Calculated properties

SnZrSr₂O₆ [No. 25] by rigid-ion Morse (force field) (remark: doubtful) → compression modulus 168 GPa
CdZnSe2 [P-4m2] by DFT-PBEsol → compression modulus 59 GPa
TaLi₂SbO₆ [No. 148] by MACE-MPA-0 (machine-learned potential) → compression modulus 136 GPa
cubic VC, under an applied pressure of 3 GPa by PET-OMAD-S (machine-learned potential) → compression modulus 304 GPa